First-principles data

Calculations on a neutral C-on-Si antisite (site 2 of 2) in 4H-SiC (P63mc) (32-atom cell) with PBE yield a mean outward relaxation of the nearest neighbours around the defect of -0.181 Å and a maximum atomic displacement in the host lattice of 0.210 Å. With PBE+D3(BJ), we obtain for a neutral sulfur-on-molybdenum antisite (site 2 of 2) in WMo₃S₆Se₂ (No. 187) (36-atom supercell) a mean outward relaxation of the nearest neighbours around the defect of 0.051 Å and a maximum atomic displacement in the host lattice of 0.092 Å.